Calculated properties

Q: What does PBEsol give for clausthalite (lead selenide)?
A: The lattice parameter a is 6.098 Å, the ρ is 8.384 g/cm³, the average nearest-neighbor distance is 3.049 Å and the average distance from Se to its 6 nearest neighbors is 3.049 Å.
Measurements on it find a = 6.12 Å (cubic, 298 K) and a density of 8.15 g/cm³ (300 K).

Q: What does PBEsol give for ordered CdSe0.5S0.5 in #115?
A: The lattice parameter a is 4.224 Å and the c-axis length is 17.84 Å.

Q: What does PBEsol give for a tin substitutional on iron in ScBi2FeO6 in #146 (1 in 4) (remark: not the ground state)?
A: The lattice parameter a is 5.676 Å, the c-axis length is 14.14 Å, the average nearest-neighbor distance at the 6-coordinate dopant site is 2.072 Å and the lattice volume change on a per-atom basis is 1.772 %.

Q: What does LDA give for BaSrTiSnO6 in #25?
A: The lattice parameter a is 5.593 Å, the lattice constant b is 5.616 Å and the c-axis length is 4.017 Å.

Q: What does PBE give for a sheet of WTe2 (under -0.75% of biaxial strain in its plane)?
A: The lattice parameter a is 3.532 Å and the geometric thickness (center to center of the outermost atoms) is 3.667 Å.

Q: What does PBE+D3(BJ) give for In2Ga2SSe3 in P3m1?
A: The lattice parameter a is 3.851 Å and the c-axis length is 16.36 Å.

Task: estimate the PBEsol result for AgCuAl2 in #99.
Answer: lattice parameter a 2.814 Å and c-axis length 7.524 Å

Q: What does PBE give for Li substituting for Na (site 1 of 2) in Na3Ag2Cl5 in C2/m (1 in 9)?
A: The lattice parameter a is 6.946 Å, the lattice constant b is 4.010 Å, the c-axis length is 16.20 Å, the average nearest-neighbor distance at the 6-coordinate dopant site is 2.701 Å and the lattice volume change on a per-atom basis is -1.563 %.